compound & system & method & remark & result \\
\hline
OH-terminated α-cristobalite SiO$_{2}$(101) with 4.9 single Si-OH groups per nm² & band of the O-H stretch of hydrogen-bonded OH bonded to Hf and Si (one mode per cell) at the reacting site before the step O-HfI3* + NH3 → O-HfI2(NH2)* + HI (earlier: HfI4 binds at O-H and loses I as HI), 1.6 nm² cell & PBEsol & not checked against measurements; rough, from few k-points & in-plane infrared intensity I$_{x}$ + I$_{y}$ per cell 1000 km/mol \\
a free-standing (111) film of 2 cation layers cut from polar orthorhombic (Pca21) HfO2 & polar axis c, 1×2 cell, with 1 × (O²⁻ added on the positive face and O²⁻ taken off on the negative face) per 90 Å² cell, faces named by its polarization as cut & HSE06 on r²SCAN+rVV10 geometries & not checked against measurements; the film left that phase as it relaxed, and what it became depends on the search & slab energy in excess of the bulk crystal divided by the total area of both surfaces 1.050 J/m^2; E$_{rel}$ (reference: bulk monoclinic P21/c) 808.7 meV per cation; E(film with charges on its faces) − E(bare film), per charge pair -1.953 eV; E$_{vac}$ at the face with positive polarisation charge referenced to E$_{vac}$ at the face with negative polarisation charge 0.03 eV \\